Computed values

Compound; Space group; Case; Theory; Share of the lattice thermal conductivity that is tunnelling between modes at 300 K by the Boltzmann equation in a learned potential [%]; Share of the heat-carrying phonons' scattering that is by four-phonon collisions at 300 K by the Boltzmann equation in a learned potential [%]; Free path beyond which half of the heat is carried at 300 K by the Boltzmann equation in a learned potential [nm]; Lattice thermal conductivity along a at 300 K by the Boltzmann equation in a learned potential [W/(m K)]; Lattice thermal conductivity along b at 300 K by the Boltzmann equation in a learned potential [W/(m K)]; Lattice thermal conductivity along c at 300 K by the Boltzmann equation in a learned potential [W/(m K)]; measured
monoclinic AgAlCdTe3; Cm; temperature: 300; Boltzmann equation in PET-MAD, on a structure that the potential relaxed and DFT didn't; 2.29; 20.9; 87.0; 2.44; 2.55; 2.43; -
triclinic Bi4O7; P-1; temperature: 300, grain: 20; Boltzmann equation in PET-MAD, on a structure that the potential relaxed and DFT didn't; 45.89; 19.0; 4.0; 0.92; 0.86; 1.33; -
monoclinic Cu2HgS3SeSi; Cm; temperature: 300; Boltzmann equation in PET-MAD, on a structure that the potential relaxed and DFT didn't; 9.81; 19.7; 22.2; 1.31; 1.33; 1.06; -
tetragonal AgIn3Sb2Te2; P-4m2; temperature: 300; Boltzmann equation in PET-MAD, on a structure that the potential relaxed and DFT didn't; 3.09; 23.3; 49.5; 2.86; 2.86; 1.97; -
Na2Mg2Si5O13; C2/m; temperature: 300; Boltzmann equation in PET-MAD, on a structure that the potential relaxed and DFT didn't; 49.00; 9.0; 2.0; 1.32; 1.93; 1.73; -
MgGaTi(PO4)3; R3c; temperature: 300; Boltzmann equation in PET-MAD, on a structure that the potential relaxed and DFT didn't; 23.18; 11.4; 33.7; 3.16; 3.16; 2.82; -
Ca2CdSeS2; Cmcm; temperature: 300; Boltzmann equation in PET-MAD, on a structure that the potential relaxed and DFT didn't; 5.21; 10.4; 26.9; 2.16; 2.17; 8.65; -
chalcopyrite As2MgSi; -; temperature: 300; Boltzmann equation in PET-MAD, on a structure that the potential relaxed and DFT didn't; 0.55; 10.7; 252.3; 25.33; 25.33; 25.62; -
Lu2Sn2O7; Fd-3m; temperature: 300, grain: 20; Boltzmann equation in PET-MAD, on a structure that the potential relaxed and DFT didn't; 16.67; 10.9; 23.3; 3.27; 3.27; 3.27; -
stannite CuGaS4Zn2; -; temperature: 300; Boltzmann equation in PET-MAD, on a structure that the potential relaxed and DFT didn't; 1.45; 17.2; 236.4; 12.16; 12.16; 11.82; -
Mg3Ga2S6; R3; temperature: 300; Boltzmann equation in PET-MAD, on a structure that the potential relaxed and DFT didn't; 2.07; 6.3; 94.6; 6.72; 6.72; 6.77; -
rhombohedral GdRbS2; R-3m; temperature: 300; Boltzmann equation in PET-OMat, on a structure that the potential relaxed and DFT didn't; 2.37; 12.6; 21.2; 3.69; 3.69; 1.96; -
orthorhombic Cu2RbTaTe4; Ama2; temperature: 300; Boltzmann equation in PET-MAD, on a structure that the potential relaxed and DFT didn't; 20.00; 17.8; 7.8; 0.30; 0.22; 0.58; -
CaO; Fm-3m; temperature: 300; Boltzmann equation in PET-OMat, on a structure that the potential relaxed and DFT didn't; 0.82; 11.3; 26.5; 20.80; 20.80; 20.80; CaO (rock salt, Fm-3m): thermal conductivity = 29 W/(m K) (293 K)
Zn3BeS4; I-42m; temperature: 300, grain: 20; Boltzmann equation in PET-MAD, on a structure that the potential relaxed and DFT didn't; 0.45; 9.4; 222.8; 19.06; 19.06; 17.54; -
rhombohedral CdS2Zn; R3m; temperature: 300; Boltzmann equation in PET-MAD, on a structure that the potential relaxed and DFT didn't; 1.00; 23.0; 96.1; 9.43; 9.43; 8.87; -